DFT results

A Cl atom (bonded to Ta, and to Al of the surface; Cl-Ta 2.72 Å, Cl-surface Al 2.31 Å) of intact adsorbed TaCl5 on amorphous Al$_{2}$O$_{3}$ with 7.2 F atoms/nm² (surface coverage 0.90 nm⁻²) was studied in PBEsol ΔSCF on r²SCAN+rVV10 geometries (remark: not checked against measurements; one small patch, and a learned potential made the glass; the surface is metastable, as it has a lower form; a bond of the surface opens), where its Cl 2p3/2 chemical shift referenced to gas-phase TaCl$_{5}$, mean of 5 Cl bonded to Ta equals -0.69 eV.